Computed values

At the LDA level, the (101) face of Rh2BaGe2 (#139) (11.8 Å thick) shows a D(E) averaged from about 0.2 eV below to about 0.2 eV above EF of 0.624 states/eV per atom.

According to r2SCAN+rVV10, the Si_B defect in MnB2SnO6 (#148) (sublattice concentration 1/8) has a theoretical widest gap in the density of states around EF of 0.825 eV and a theoretical highest occupied to lowest unoccupied eigenvalue gap of 0.313 eV.

According to GGA-PBEsol, the (311) face of fcc Ir (10.4 Å thick) has a D(E) averaged from about 0.2 eV below to about 0.2 eV above EF of 1.120 states/eV per atom.

According to HISS, the (100) face of ordered GaP0.4As0.4Sb0.2 (#5) (8.9 Å thick) has a theoretical lowest direct band-gap energy E_dir of 1.589 eV.

At the EAM (force field) level, the (110) surface of Ti4MoCo3 (P4/mmm) (6.4 Å film) shows a γ_surf of 1.72 J/m^2.

At the GAM level, the (001) surface of Y2Sb (P4/nmm) (8.4 Å film) (remark: doubtful: it includes the strain energy of another functional's geometry) shows a γ_surf of 0.70 J/m^2.

At the r²SCAN level, a neutral Si-on-C antisite (site 6 of 7) in Si5C7 (Pmm2) (48-atom cell) shows an average outward breathing displacement of the defect's nearest neighbours of 0.213 angstrom and a maximum change in position of a host atom of 0.247 angstrom.

According to PBEsol+D3, ordered Mg0.4Cd0.4Hg0.2Se0.2Te0.8 (#5) has a formation energy per atom of -0.50 eV per atom.

At the GGA-PBEsol level, Sc3VRu4 (P4/mmm) shows an elastic stiffness constant C33 of 301.7 GPa, an elastic stiffness constant C44 of 63.32 GPa, a ν_VRH of 0.308, a longitudinal wave velocity of the polycrystalline aggregate of 5.936 km/s, an aggregate shear-wave velocity VS of 3.125 km/s and an elastic Debye temperature θD of 420.5 K.

At the LDA level, the (110) face of SnCu2Tl2Se4 (#42) (8.0 Å thick) shows a theoretical lowest direct band-gap energy E_dir of 0.815 eV.

At the LDA level, the (11-20) face of Ni2LaBaAs2 (#164) (8.2 Å thick) shows a D(E) averaged from about 0.2 eV below to about 0.2 eV above EF of 1.024 states/eV per atom.

According to MACE-MPA-0 (machine-learned potential), the (010) face of Ti2HfSiO8 (#35) (9.7 Å thick) has a γ_surf of 0.84 J/m^2.